With a mean-field microkinetic model on r²SCAN+rVV10//rev-vdW-DF2 (worse than guessing on published processes), we obtain for thermal ALD of PtSi on Si-terminated PtSi(011) (axes b < a < c) from Pt(MeCp)(CH3)3, then Si2Cl6, then H2 (doses: 10 Pa for 2 s then 100 Pa for 10 s then 100 Pa for 10 s, with 5 s purges) (remark: this model missed its lab check; growth from the precursor alone may be false; the model has no sink for the precursor's carbon, so any that stays limits growth; saturation is unsure, as dense layers rebuild the surface; no growth of PtSi, with solid C favoured; that may be false, as this functional puts deposition too far uphill; not yet steady) a net Pt growth per cycle (400 °C) of 0.026 atoms/nm² and a net Si growth per cycle (400 °C) of 0.00 atoms/nm².
Calculations on substitutional F at the O site in a-InGaZnO with In:Ga:Zn = 5:1:6 (original local environment of the O site: 2 Zn at 1.97 and 2.33 Å, 2 In at 2.05 and 2.12 Å) with HISS (remark: a learned potential made the glass; not checked against measurements; one site in one model) yield a reaction energy of filling the O vacancy (negative if favourable) (from ½F2, charge 0 when empty and +1 when filled, Fermi level at the conduction band minimum) of -4.28 eV and a reaction energy of filling the O vacancy (negative if favourable) (from ½F2, charge +2 when empty and +1 when filled, Fermi level at the conduction band minimum) of -4.68 eV.
With r²SCAN+rVV10 on rescaled r²SCAN geometries, we obtain for a neutral Ag vacancy in Ag in Fm-3m (remark: not checked against measurements) a formation energy of 0.94 eV. Experiment gives Ag (Fm-3m) a vacancy formation energy of 1.09 eV (near the melting point, equilibrium measurements).
With scalar-relativistic r²SCAN, we obtain for the isolated neutral Be–Au diatomic system (pair potential normalized to the Coulomb repulsion of the bare nuclei, lowest electronic state obtained) (remark: not checked against measurements) a screening function (1 Å apart) of 0.00880, a screening function (1.1 Å apart) of 0.00585, a screening function (1.2 Å apart) of 0.00377, a screening function (1.3 Å apart) of 0.00226, a screening function (1.4 Å apart) of 0.00116 and a screening function (1.5 Å apart) of 0.000358.
Calculations on the splitting of a free RhH(CO)₃ molecule into neutral Rh(CO)₃ and H fragments with ωB97M-V//ωB97X-D3(BJ) (remark: not checked against measurements) yield a bond dissociation energy at 0 K of 3.06 eV.
Calculations on the etch step CCl4(g) → CCl3 (on 2 Co) + Cl (on 3 Co), where the CCl3 is held only through its Cl, with no bond from its C to the surface (CCl4 breaking its C-Cl bond) on clean Co(0001) (in-plane supercell area: 0.84 nm2) with r²SCAN+rVV10 (remark: not checked against measurements; a far lower form of the product probably exists; a structure isn't fully relaxed) yield a reaction energy (from the separated reactants to the product) of -1.79 eV.
Calculations on monoclinic (P21/c) Hf0.5Zr0.5O2 with La on 12.5% of the cation sites and F on 6.25% of the anion sites (stress-free, one quasi-random Hf14Zr14La4O60F4 cell) with r²SCAN+rVV10 yield an effective coordination number of La of 6.8, a mean bond length of La of 2.382 Å, an effective coordination number of Hf of 6.6, a mean bond length of Hf of 2.130 Å, an effective coordination number of Zr of 6.6 and a mean bond length of Zr of 2.144 Å.
Calculations on the gas-phase reaction TaF5(NH2Me) → TaF5 + MeNH2 with ωB97M-V//PBE0-D3(BJ) in PySCF (remark: not checked against measurements) yield a bond dissociation enthalpy at 298 K of 143.6 kJ/mol.
With r²SCAN+rVV10, we obtain for a free-standing (100) film of 8 cation layers cut from tetragonal (P42/nmc) Hf0.5Zr0.5O2 (indexed on a 3.6 × 3.6 × 5.2 Å cell, Hf and Zr in alternate planes, with 1 × (O replaced by 2 F) on each face per 37 Å² cell) (remark: not checked against measurements; it may have no barrier to the lower form; only metastable) a mean bond length in cation layer 1 (counted from the surface, mean of both faces) of 2.076 Å, a mean bond length in cation layer 2 (counted from the surface, mean of both faces) of 2.156 Å, a mean bond length in cation layer 3 (counted from the surface, mean of both faces) of 2.144 Å and a mean bond length in cation layer 4 (counted from the surface, mean of both faces) of 2.154 Å.
Calculations on the aqueous cleavage of the Si-N bond of SiH-NH at a corner of the cage Si4(NH)6, whose other corners bear H (a cluster model of silicon nitride) by water (3 further explicit waters, in pure water, a second alternative to the lowest path found, associative path) with LC-ωPBE-D3(BJ)/SMD//B3LYP-D4 (remark: this method missed its lab check; ωB97M-V's Si-N barriers are far below those from measured etch rates) yield a Gibbs energy barrier at 25 °C (largest rise from the reactants or any minimum reached first) of 82.4 kJ/mol.
With ωB97M-V//ωB97X-D3(BJ), we obtain for the gas-phase dissociative ionization e⁻ + EtSH → C2H5 + SH⁺ + 2 e⁻ (parent molecule: ethanethiol) (remark: not checked against measurements) a thermochemical threshold energy at 0 K of 13.52 eV.
With r²SCAN+rVV10, we obtain for a full inhibitor layer of bis(dimethylamino)dimethylsilane (bound by SiMe2(NMe2)2 + H* → SiC4H12N* + C2H7N) on amorphous TiO₂ with 4.1 OH per 100 Å² of surface (grafting density 2.0 molecules/nm², 1.46 nm² simulation cell) (remark: one patch of a glass that a learned potential made) a diameter of the widest opening once the most weakly held molecule is removed of 7.4 Å, a fraction of the surface covered by the molecules' van der Waals spheres of 0.75, a diameter of the widest opening of 4.2 Å and a mean height of the molecules' top atoms above the surface of 3.3 Å.
With ωB97X-D3(BJ), we obtain for the transition state of the gas-phase protolysis Ir(EtCp)(cod) + HI → Ir(cod)I + EtCpH (singlet path; EtCpH: 1-ethylcyclopentadiene, cod: 1,5-cyclooctadiene) a magnitude of the imaginary frequency of 161 cm-1 and a total Hirshfeld charge on the first reactant's atoms of 0.57 e.
With scalar-relativistic ωB97M-V, we obtain for an isolated pair of neutral S and Os atoms (lowest electronic state found, head-on collision, by centre-of-mass energy) (remark: not checked against measurements) a distance of closest approach (at 300 eV) of 0.820 Å, a distance of closest approach (at 1000 eV) of 0.586 Å and a distance of closest approach (at 3000 eV) of 0.4139 Å.
Calculations on MoO2Cl2 adsorbed on a full inhibitor layer of trimethoxy(propyl)silane (bound by Si(nPr)(OMe)3 + H* → SiC5H13O2* + CH4O; 1.6 per nm²), less one molecule per cell, on amorphous Ta2O5 with 4.7 OH per nm² (1.27 nm² cell) with transition-state theory on rev-vdW-DF2//r²SCAN+rVV10 (remark: not checked against measurements; one patch of a glass that a learned potential made; the slab has a lower form; with estimated vibrations) yield a Arrhenius activation energy of molecular desorption (400 °C) of 0.96 eV, a log10 of the rate constant of molecular desorption in s⁻¹ (250 °C) of 8.6, a log10 of the rate constant of molecular desorption in s⁻¹ (400 °C) of 10.6 and a log10 of the rate constant of molecular desorption in s⁻¹ (550 °C) of 11.9.
With HSE06 on r²SCAN geometries, we obtain for Zn-site-doped ZnO (P63mc, [Sb]/([Sb]+[Zn]) = 2.78%, N_Sb = 1.2×10²¹ cm⁻³) (ordered doping, neutral 3m-symmetry centers, lattice parameters constrained to undoped r2SCAN values, excluding spin-orbit coupling) (remark: not checked against measurements; another form is close in energy, and other methods may prefer it) a mean energy of the lowest Sb p level in the conduction band (above the valence band edge) of 4.68 eV, a bottom of the lowest Sb p level in the conduction band (above the valence band edge) of 4.68 eV, a top of the lowest Sb p level in the conduction band (above the valence band edge) of 4.68 eV, a filling of the lowest Sb p level in the conduction band of 0.0 % and a share on Sb of the lowest Sb p level in the conduction band of 40 %.